In the lab, K2NiF4 (I4/mmm) shows a bulk modulus of 56.3 GPa (powder, 298 K, high-pressure XRD).
Task: estimate the r2SCAN+U result for K2NiF4 in I4/mmm.
Answer: G 26.7 GPa, Young's modulus 68.9 GPa, transverse contraction ratio 0.29, theoretical density 3.37 g/cm^3, bulk modulus −V(∂P/∂V) 54.7 GPa and universal anisotropy 0.73

Q: What does r²SCAN give for Ni₃MgSi₆ in #166?
A: The G is 70.3 GPa, the Young's modulus is 179 GPa, the transverse contraction ratio is 0.27, the theoretical density is 4.33 g/cm^3, the bulk modulus −V(∂P/∂V) is 130 GPa and the universal anisotropy is 0.35.

Task: estimate the r2SCAN+U result for Cr₃CoP₆Te₂O₂₄ in #1.
Answer: G 39.7 GPa, Young's modulus 96.9 GPa, transverse contraction ratio 0.22, theoretical density 3.82 g/cm^3, bulk modulus −V(∂P/∂V) 56.5 GPa and universal anisotropy 0.77

Q: What does r²SCAN give for TiPtAl in P63/mmc?
A: The G is 56.2 GPa, the Young's modulus is 152 GPa, the transverse contraction ratio is 0.35, the theoretical density is 9.76 g/cm^3, the bulk modulus −V(∂P/∂V) is 164 GPa and the universal anisotropy is 1.0.

Task: estimate the r²SCAN result for Pd₂Fe in #139.
Answer: G 62.5 GPa, Young's modulus 168 GPa, transverse contraction ratio 0.34, theoretical density 10.5 g/cm^3, bulk modulus −V(∂P/∂V) 178 GPa and universal anisotropy 0.82

Task: estimate the r²SCAN result for TaMn2Ni9 in P4/mmm.
Answer: G 102 GPa, Young's modulus 263 GPa, transverse contraction ratio 0.28, theoretical density 9.85 g/cm^3, bulk modulus −V(∂P/∂V) 202 GPa and universal anisotropy 0.78

Q: What does r²SCAN give for Ho₂Na₂B₂TeO₁₀ in #14?
A: The G is 49.6 GPa, the Young's modulus is 130 GPa, the transverse contraction ratio is 0.31, the theoretical density is 5.62 g/cm^3, the bulk modulus −V(∂P/∂V) is 110 GPa and the universal anisotropy is 0.62.

Q: What does r2SCAN+rVV10 give for TiK₂TeS₂ in #63?
A: The G is 14.9 GPa, the Young's modulus is 37.8 GPa, the transverse contraction ratio is 0.26, the theoretical density is 3.12 g/cm^3, the bulk modulus −V(∂P/∂V) is 25.3 GPa and the universal anisotropy is 0.76.

Task: estimate the r²SCAN result for La6GaSn in P4/mmm.
Answer: G 23.1 GPa, Young's modulus 58.5 GPa, transverse contraction ratio 0.27, theoretical density 6.79 g/cm^3, bulk modulus −V(∂P/∂V) 41.7 GPa and universal anisotropy 0.31

Task: estimate the r²SCAN result for AuGd₃O₆ in #2.
Answer: G 61.8 GPa, Young's modulus 162 GPa, transverse contraction ratio 0.31, theoretical density 9.01 g/cm^3, bulk modulus −V(∂P/∂V) 141 GPa and universal anisotropy 0.69

Task: estimate the r²SCAN result for La₄CS₃ in #13.
Answer: G 47.0 GPa, Young's modulus 119 GPa, transverse contraction ratio 0.27, theoretical density 5.58 g/cm^3, bulk modulus −V(∂P/∂V) 84.3 GPa and universal anisotropy 0.90

Q: What does r²SCAN give for ZrHfLa₂P₄ in #10?
A: The G is 65.4 GPa, the Young's modulus is 163 GPa, the transverse contraction ratio is 0.25, the theoretical density is 6.26 g/cm^3, the bulk modulus −V(∂P/∂V) is 106 GPa and the universal anisotropy is 0.95.